Q: What does DFT-PBEsol give for MgZnO2 in Cm (+1.6% biaxial strain in the (001) plane, other dimensions held)?
A: The energy relative to the unstrained cell is 5.010 meV/atom and the mean in-plane stress, positive in tension is 4.415 GPa.

Task: estimate the DFT-HSE06 result for tetragonal Li2BeSnSe4 in No. 82 (pressurized to 1 GPa).
Answer: change in volume -2.392 %

Q: What does rSCAN give for Cu6SiGe in Pmm2 (-1% uniaxial strain along [100])?
A: The density of states within about 0.2 eV of the Fermi level is 0.263 states/eV per atom.

Q: What does PBEsol+D3 give for orthorhombic Sr4SeTe3 in No. 65 (+1.2% axial strain in the [100] direction) (remark: doubtful)?
A: The mean electron mass is 0.36 m_e.

Task: estimate the GW (G0W0 from r²SCAN) result for tetragonal KHBr2 in No. 140 ([001]–[100] shear strain: +4.5%).
Answer: calculated band gap 6.95 eV

Q: What does vdW-DF2 give for 1T-HfSe2 in No. 164 (-1.5% axial strain in the [0001] direction)?
A: The hole mass (harmonic mean over directions) is 0.567 m_e, the energy relative to the unstrained cell is 0.663 meV/atom and the uniaxial stress, positive in tension is -0.472 GPa.

Q: What does DFT-r2SCAN give for BaEuAg2Cu2Ge4 in C222?
A: The volume is 20.4 Å³/atom.

Q: What does rev-vdW-DF2 give for SeO2 in P212121 (at 1 GPa) (remark: doubtful)?
A: The hole mass (harmonic mean over directions) is 3.334 m_e.

Q: What does rVV10 give for rhombohedral YAgSe2 in No. 166 (in the ScAgSe2 lattice)?
A: The mean electron mass is 0.70 m_e.

Task: estimate the HSE06+D3(BJ) result for monoclinic C6Br3F3 in No. 15.
Answer: calculated band gap 4.06 eV

Q: What does MACE-MPA-0 (machine-learned potential) give for cubic ZrPdAuIn in No. 216 ((111)-plane biaxial strain: -1%)?
A: The energy relative to the unstrained cell is 2.392 meV/atom and the mean in-plane stress, positive in tension is -2.040 GPa.

Measurements on Sc4C3 (I-43d) find a = 7.207 Å (cubic, anti-Th3P4 type, carbon-rich side, in equilibrium with higher carbide, diffraction).
Task: estimate the DFT-HSE06 result for cubic Sc4C3 in No. 220.
Answer: lattice constant a 7.205 Å, density 3.833 g/cm³, mean distance to the nearest neighbour 2.249 Å, shortest distance from Sc to its first shell of neighbours 2.249 Å and longest distance from Sc to its first shell of neighbours 2.249 Å

Q: What does r²SCAN+rVV10 give for tetragonal Ba2MnTeO6 in No. 123?
A: The calculated band gap is 0.00 eV.

Task: estimate the DFT-r2SCAN result for orthorhombic HfRhP in No. 62 ((001)-plane biaxial strain: -1.5%).
Answer: longest distance from Rh to its first shell of neighbours 3.052 Å and strain normal to the (001) plane 1.196 %

Q: What does SOGGA give for hexagonal ZrAu2Al in No. 194 ((0001)-plane biaxial strain: -0.8%)?
A: The volume is 17.8 Å³/atom.

Task: estimate the BEEF-vdW result for tetragonal TiPt9Cu2 in No. 139 (I4/mmm-ordered, unlike-pair fraction 56%) (remark: doubtful: it includes the strain energy of another functional's geometry).
Answer: energy relative to the P4/mmm order -2.133 meV/atom

Task: estimate the DFT-PBEsol result for trigonal Zr2CuAsP in No. 156 (pressurized to 2.5 GPa).
Answer: volume 16.5 Å³/atom

Q: What does rev-vdW-DF2 give for monoclinic Mo4Te7Se in No. 8?
A: The hole mass (harmonic mean over directions) is 2.005 m_e.

Q: What does DFT-HSE06 give for NaGaTe2 in P-4m2 (+0.5% biaxial strain in the (001) plane)?
A: The strain normal to the (001) plane is -0.392 %.

Task: estimate the WC result for cubic CaTiF6 in No. 225 (+2% biaxial strain in (001), no Poisson relaxation) (remark: doubtful).
Answer: hole mass (harmonic mean over directions) 5.334 m_e

Task: estimate the r²SCANh result for trigonal Hf4TiS5Se5 in No. 156.
Answer: calculated band gap 0.86 eV

Q: What does SevenNet-0 (machine-learned potential) give for rhombohedral Hf6NO in No. 148?
A: The volume is 17.5 Å³/atom.

Q: What does rVV10 give for monoclinic C5H8Te3 in No. 15?
A: The calculated band gap is 0.79 eV.

Task: estimate the DFT-PBEsol result for orthorhombic Al2AsSb in No. 39.
Answer: energy of formation -0.25 eV/atom

As measured, ZnSiP2 (I-42d) has an electron mass of 0.4 m_e (single crystal).
Q: What does N12 give for chalcopyrite ZnSiP2 in I-42d?
A: The mean electron mass is 0.36 m_e.

Q: What does DFT-PBEsol give for tetragonal Pb2Cd3SeTe4 in No. 107?
A: The energy of formation is -0.30 eV/atom.

Task: estimate the HSE06+D3(BJ) result for tetragonal FeF4 in No. 121.
Answer: net moment 0.80 μB/atom

Task: estimate the DFT-HSE06 result for tetragonal Fe2WCSn in No. 123.
Answer: lowest optical phonon at the zone centre (negative if imaginary) 122.2 cm⁻¹

Q: What does DFT-HSE06 give for YGe2 in P6/mmm (on the lattice of YSi2)?
A: The density of states within about 0.2 eV of the Fermi level is 0.462 states/eV per atom and the mean Fermi velocity is 8.602 10⁵ m/s.

Q: What does AM05 give for tetragonal LiBaTeF in No. 129 (remark: doubtful: it includes the strain energy of another functional's geometry)?
A: The energy of formation is -2.30 eV/atom.

Q: What does DFT-r2SCAN give for monoclinic Pb2Sn2HgS5 in No. 8 ((001)-plane biaxial strain: +0.5%) (remark: doubtful)?
A: The hole mass (harmonic mean over directions) is 0.340 m_e.

Task: estimate the MACE-MPA-0 (machine-learned potential) result for Ni4Cu3In3 in P2/m.
Answer: bulk modulus 102 GPa